DFT results

* Ga3PtSr (I4mm, no. 107), Au_Pt, 1-in-5 replacement: rev-vdW-DF2 density of states within about 0.4 eV of the Fermi level 0.419 states/eV per atom
* W2MnB2 (P4/mbm), Fe substituting for Mn, 1 in 6: DFT-LDA (remark: not the ground state) density of states within about 0.4 eV of the Fermi level 0.607 states/eV per atom, spin polarisation near the Fermi level 13.46 %, net spin moment of the cell 10.64 μB, largest spin moment on one atom 1.625 μB
* Al9CaSr2 (R-3m, no. 166), V_Al (q = 0) (site 3 of 3), simulation box of 48 atoms: MS-B86bl density of states within about 0.4 eV of the Fermi level 0.396 states/eV per atom
* CuNi (R-3m, no. 166), V_Cu (q = 0), simulation box of 36 atoms: DFT (PBEsol) density of states within about 0.4 eV of the Fermi level 1.078 states/eV per atom, spin polarisation near the Fermi level -42.64 %, net spin moment of the cell 7.979 μB, largest spin moment on one atom 0.529 μB
* Y4AsTe3 (Cmmm, no. 65), N_i (q = 0), simulation box of 32 atoms: optB88-vdW density of states within about 0.4 eV of the Fermi level 0.399 states/eV per atom
* La2RhSi3 (P6/mmm): HSE06 hybrid DFT density of states within about 0.4 eV of the Fermi level 0.356 states/eV per atom
* ZnPt4Ca2Si3 (P-4m2, no. 115), V_Pt (q = 0) (site 1 of 3), simulation box of 40 atoms: SOGGA density of states within about 0.4 eV of the Fermi level 0.491 states/eV per atom
* Ag2CuSnSe4 (I-42m): DFT-LDA density of states within about 0.4 eV of the Fermi level 0.483 states/eV per atom
* InRu4Nb3 (R-3m, no. 166): r2SCAN+rVV10+SOC density of states within about 0.4 eV of the Fermi level 0.975 states/eV per atom
* δ-Al3Ni2 (P-3m1), Zr substituting for Al (6-fold site), 1 in 18: DFT (PBEsol) density of states within about 0.4 eV of the Fermi level 0.312 states/eV per atom
* CuAu3La2 (Pmm2, no. 25), V_Cu (q = 0), simulation box of 24 atoms: r2SCAN meta-GGA density of states within about 0.4 eV of the Fermi level 0.684 states/eV per atom
* NbTi3Zr2N6 (Pmm2, no. 25), V_N (q = 0) (site 2 of 6), simulation box of 48 atoms: r2SCAN+D3(BJ)-ATM density of states within about 0.4 eV of the Fermi level 0.405 states/eV per atom
* Sn3PtNb12 (Pmmm, no. 47), V_Sn (q = 0) (site 1 of 2), simulation box of 32 atoms: r2SCAN meta-GGA density of states within about 0.4 eV of the Fermi level 1.058 states/eV per atom
* MnPd9Au2 (P4/mmm), Pt substituting for Au, 1 in 8: r2SCAN meta-GGA density of states within about 0.4 eV of the Fermi level 0.984 states/eV per atom, spin polarisation near the Fermi level -15.47 %, net spin moment of the cell 26.48 μB, largest spin moment on one atom 4.267 μB
* CoFe3Ta2 (R-3m, no. 166), Ta_Fe (q = 0), simulation box of 24 atoms: DFT (PBEsol) density of states within about 0.4 eV of the Fermi level 1.242 states/eV per atom, spin polarisation near the Fermi level -1.19 %, net spin moment of the cell 7.284 μB, largest spin moment on one atom 0.938 μB
* ZnAg2La (R-3m, no. 166): HISS density of states within about 0.4 eV of the Fermi level 0.539 states/eV per atom
* Ni3Pt5Ge7Si (Pm, no. 6), Al_Ge (site 7 of 7), 1-in-21 replacement: DFT (PBEsol) density of states within about 0.4 eV of the Fermi level 0.298 states/eV per atom
* GeSi12C (R3m, no. 160), Ga_Ge, 1-in-4 replacement: HSE06 hybrid DFT density of states within about 0.4 eV of the Fermi level 0.063 states/eV per atom
* Sc8CAs3S3 (R-3m, no. 166): vdW-DF-cx density of states within about 0.4 eV of the Fermi level 0.525 states/eV per atom
* GeSi3C3Sn (P3m1, no. 156), Si_Ge (q = 0) (site 1 of 2), simulation box of 48 atoms: r2SCAN meta-GGA density of states within about 0.4 eV of the Fermi level 0.115 states/eV per atom
* CoIn2O4 (Fd-3m): DFT (PBEsol) density of states within about 0.4 eV of the Fermi level 0.325 states/eV per atom, spin polarisation near the Fermi level -97.40 %, largest spin moment on one atom 2.472 μB
* ordered Ba0.5Sr0.5ZnSi0.5Sn0.5 (P3m1, no. 156), Zn_i (q = 0), simulation box of 24 atoms: r2SCAN+SOC density of states within about 0.4 eV of the Fermi level 0.304 states/eV per atom
* Ni4ScMg (F-43m, no. 216), Sc_Ni (q = 0), simulation box of 24 atoms: SCAN+rVV10 density of states within about 0.4 eV of the Fermi level 0.670 states/eV per atom
* Pd3Pt4Ru (I4/mmm, no. 139), Pd_Ru (q = 0), simulation box of 32 atoms: HSE06 hybrid DFT density of states within about 0.4 eV of the Fermi level 1.060 states/eV per atom
* Al5Cu2Ag3 (Cm, no. 8), V_Al (q = 0) (next to 4 Ag, 6 Al and 2 Cu), simulation box of 30 atoms: HSE06 hybrid DFT density of states within about 0.4 eV of the Fermi level 0.201 states/eV per atom
* B2 CuPd, As_Pd, 1-in-16 replacement: r2SCAN+SOC (remark: doubtful) density of states within about 0.4 eV of the Fermi level 0.577 states/eV per atom
* Sn2Pd4Mg (R-3m, no. 166): DFT (PBEsol) density of states within about 0.4 eV of the Fermi level 0.471 states/eV per atom
* TiCu3S4 (I-42m), neutral Cu vacancy (site 2 of 2), 32-atom cell: r2SCAN meta-GGA density of states within about 0.4 eV of the Fermi level 0.759 states/eV per atom
* PdAu2In (P4/mmm), Ni substituting for Au, 1 in 16: HISS density of states within about 0.4 eV of the Fermi level 0.313 states/eV per atom
* GaFe2Sr3O9 (P-3m1, no. 164): r2SCAN+rVV10 density of states within about 0.4 eV of the Fermi level 0.138 states/eV per atom, spin polarisation near the Fermi level 62.39 %, largest spin moment on one atom 2.958 μB
* Al2V3Ti5N6 (P3m1, no. 156), Bi_Ti (site 2 of 5), 20% Bi substitution: mBEEF density of states within about 0.4 eV of the Fermi level 0.416 states/eV per atom
* FeRuCaSi2 (I-4m2, no. 119): HSEsol density of states within about 0.4 eV of the Fermi level 0.322 states/eV per atom